Task: estimate the HSE06 result for ruthenium replacing carbon in 4H-silicon carbide (space group P6_3mc) (4H polytype, quasi-cubic (k) C site, neutral) (remark: from a small supercell, whose images affect the defect strongly; rough, as it relaxed to another structure than r2SCAN's; that move may be an artifact of one k-point).
Answer: distance between Ru and its 3 nearest Si neighbours 2.19 angstrom, spring constant along the Ru–Si axis for each of the 3 nearest Si atoms 15.6 eV/Å², Ru–Si distance (4th nearest Si atom) 2.21 angstrom and bond-stretching force constant k between Ru and its 4th closest Si atom 13.9 eV/Å²